hybrid DFT (HSE06) predicts that chalcopyrite copper gallium selenide has a net magnetic moment of 0.00 μB per atom.

r2SCAN+U gives InVO3 (Pnma) (remark: the magnetic order is undecided) a net magnetic moment of 0.00 μB per atom.